DFT results

formula & space group & case & method & remark & result \\
\hline
ordered AsSbSe$_{1.5}$Te$_{1.5}$ & Imm2, No. 44 & - & PBEsol & - & formation energy 0.02 eV per atom \\
BaNbAs2 & P63/mmc & - & LDA & doubtful: it includes the strain energy of another functional's geometry & formation energy -0.79 eV per atom \\
MgBe2Zn2S5 & R3m & R3m order with 10% unlike pairs & HSE06 & - & energy relative to the R3m order with 20% unlike pairs -3.147 meV/atom \\
Ag4TeSe5 & I4/m & - & r2SCAN & - & reflectance at 589 nm 53.18 %; refractive index at 589 nm 2.934; extinction coefficient at 589 nm 3.097; refractive index at 193 nm 1.111; extinction coefficient at 193 nm 1.590 \\